According to r2SCAN+rVV10, the band of the B-H stretch of BH3 bonded to Si (the higher in wavenumber of 2 such; one mode per cell) at the reacting site after the step B2H6(g) → BH3* + BH3(g) (at two neighbouring top atoms (bare Si and bare Si)) on otherwise H-passivated (111) surface of Si (cell covering 1.2 square nanometres) (remark: the product may have lower forms) has a ν̃_harm of 2450 1/cm, an anharmonic wavenumber estimated from a Morse potential of 2345 1/cm and a harmonic wavenumber after deuteration (H → D) of 1786 1/cm.